Calculated properties

Mg2La3In4(001) surface (space group C2/m, no. 12) (slab thickness = 17.2 Å) was studied in PBEsol, where its work function equals 3.41 eV.